DFT results

* Si(100)-(2×1) with the dangling bond of every dimer atom saturated by one F, surface Si atom (bonded to F and 3 Si, and to N of the adsorbate; 1.3 Å below the adsorbate-free surface's top heavy atom) beside intact adsorbed HNMe2, coverage 0.85 per nm²: HSE06 ΔSCF on r²SCAN+rVV10 geometries core-level Si 2p3/2 binding energy (from the vacuum level of the adsorbate-free surface, calibrated to one measured line) 107.09 eV, core-level Si 2p3/2 binding-energy shift (relative to the substrate's own line) 1.36 eV
* (101) face of alpha-cristobalite SiO2 carrying 4.9 hydroxyls per square nanometre as single silanols, surface Si atom (bonded to 3 O, and to C of the adsorbate; 1.6 Å below the adsorbate-free surface's top heavy atom) beside reacted C2H2 (turned into C2H3O (with OH from the slab, on Si)), coverage 0.61 per nm²: HSE06 ΔSCF on r²SCAN+rVV10 geometries (remark: its lab check passed, but had no case like this; other products may be lower) core-level Si 2p3/2 binding energy (from the vacuum level of the adsorbate-free surface, calibrated to one measured line) 108.08 eV, core-level Si 2p3/2 binding-energy shift (relative to the substrate's own line) -0.61 eV
* pristine (010) facet of Pnma NiSi (smallest lattice constant b), surface Si atom (bonded to 4 Ni, and to Si of the adsorbate; 0.1 Å above the adsorbate-free surface's top heavy atom) beside reacted SiH(NMe2)3 (split into C6H18N3Si (on Si) and H (on Ni)), coverage 0.89 per nm²: PBEsol ΔSCF on r²SCAN+rVV10 geometries (remark: its lab check passed, but had no case like this; the thin slab distorts; the surface is metastable, as it has a lower form; other products may be lower) core-level Si 2p3/2 binding energy (from the Fermi level, calibrated to one measured line) 99.42 eV, core-level Si 2p3/2 binding-energy shift (relative to the substrate's own line) -0.34 eV